Task: estimate the r2SCAN result for a Ga atom (bonded to 5 O; to 6 O without the defect; 3.14 Å from the defect) at interstitial H (charge +1; as a hydroxyl; nearest metals Ga at 2.3 Å, Ga at 2.4 Å, Ga at 2.7 Å, Ga at 3.0 Å and Ga at 3.0 Å) in amorphous In-Ga-Zn-O (In:Ga:Zn = 1:4:1) (remark: such values missed their lab check; a learned potential made the glass).
Answer: ⁷¹Ga quadrupole coupling C_Q (eQV_zz/h) 21.2 MHz and asymmetry ηQ of the quadrupole coupling tensor 0.21